First-principles data

Task: estimate the BLYP result for BaBi<sub>2</sub> (P2<sub>1</sub>/m, no. 11).
Answer: formation energy per atom -0.66 eV per atom

Task: estimate the HSE06 result for BiNa<sub>2</sub>S<sub>2</sub>ScSe<sub>2</sub> (P2/m, no. 10).
Answer: lattice parameter along the a axis 6.958 Å, b lattice parameter 3.979 Å, lattice constant c 7.220 Å, ρ 4.595 g/cm3, average nearest-neighbor distance 2.756 Å and angle between the a and c axes of the conventional cell 109.3 deg

Q: What does GW (G₀W₀@r2SCAN) give for AsGaNi<sub>2</sub>O<sub>6</sub> (R3, no. 146)?
A: The calculated minimum direct energy gap is 2.638 eV.

Q: What does optPBE-vdW give for Se<sub>6</sub>SnTaZr (Cm, no. 8)?
A: The N(E) within ~0.2 eV of E<sub>F</sub> is 0.279 states/eV per atom.

Q: What does AM05 give for ordered PbSe<sub>0.5</sub>S<sub>0.5</sub> (P4/mmm, no. 123) (strained +4.5% in shear between [001] and [110])?
A: The E(ε) − E(0) is 3.216 meV atom⁻¹ and the shearing stress (τ) is 0.837 GPa.

Task: estimate the PET-OMat-S (machine-learned potential) result for La<sub>3</sub>LiMg<sub>3</sub>Pt<sub>2</sub> (P-62m, no. 189).
Answer: atomic volume 24.6 A^3/atom

Task: estimate the HSE06+BSE result for SnGe3Se3Te (Amm2).
Answer: median photon energy hν for optical transitions 1.724 eV

Q: What does MACE-MPA-0 (machine-learned potential) give for ScAgTe2 (P3m1)?
A: The formation energy per atom is -0.79 eV per atom.

Q: What does LDA give for MnZrO3 (R3c) (-0.75% biaxial strain in the (0001) plane)?
A: The maximum spin magnetic moment on a single atom is 4.614 μ_B.

Q: What does vdW-DF3-opt2 give for HfTi3N2 (P4mm)?
A: The calculated VBM–CBM gap is 0.00 eV.

Q: What does BEEF-vdW give for NiAs-type IrSn (P6<sub>3</sub>/mmc, no. 194) ((11-20)-plane biaxial strain: +0.75%)?
A: The N(E) within ~0.2 eV of E<sub>F</sub> is 0.410 states/eV per atom, the mean carrier speed at the Fermi energy is 7.396 10⁵ m/s, the E(ε) − E(0) is 1.387 meV atom⁻¹ and the ⟨σ<sub>∥</sub>⟩ (tension positive) is 1.429 GPa.

Task: estimate the r2SCAN result for HgS<sub>5</sub>SeZn<sub>5</sub> (P3m1, no. 156) (uniaxial [0001] strain of -0.8%).
Answer: optical absorption threshold at 10 per micron 3.401 eV, 589 nm reflectivity 20.19 %, index of refraction at 589 nm 2.626, absorption index k at 589 nm 0.111, index of refraction at 193 nm 2.418 and absorption index k at 193 nm 1.844

Task: estimate the WC result for HfLi<sub>2</sub>SSe<sub>2</sub> (C2/m, no. 12).
Answer: atomic volume 20.5 A^3/atom

Q: What does rev-vdW-DF2 give for Cl<sub>6</sub>Cu<sub>2</sub>Mo (R-3, no. 148) ((0001)-plane biaxial strain: -0.75%)?
A: The net spin moment is 0.22 μB per atom.

Task: estimate the r2SCAN result for ordered Ag<sub>2</sub>Sn<sub>0.5</sub>Si<sub>0.5</sub>S<sub>3</sub> (Cm, no. 8).
Answer: formation energy per atom -0.39 eV per atom

Task: estimate the PBEsol result for AsHSr (R3m, no. 160) ((0001)-plane biaxial strain: -0.75%).
Answer: atomic volume 21.2 A^3/atom